First-principles data

optB88-vdW//rev-vdW-DF2 run on SiCl3F adsorbed on Si-terminated tetragonal WSi2(112) (remark: the same calculation in rev-vdW-DF2 missed its lab check on binding energies) finished: adsorption free energy in the harmonic approximation at 200 °C and 10 Pa = 0.71 eV, adsorption free energy in the harmonic approximation at 300 °C and 10 Pa = 0.95 eV, adsorption free energy in the harmonic approximation at 400 °C and 10 Pa = 1.18 eV
optB88-vdW//rev-vdW-DF2 run on SiCl₃I* on Si-terminated TiSi(210) (cell axes b < c < a) (remark: the same calculation in rev-vdW-DF2 missed its lab check on binding energies) finished: adsorption free energy in the harmonic approximation at 200 °C and 10 Pa = 0.34 eV, adsorption free energy in the harmonic approximation at 300 °C and 10 Pa = 0.60 eV, adsorption free energy in the harmonic approximation at 400 °C and 10 Pa = 0.84 eV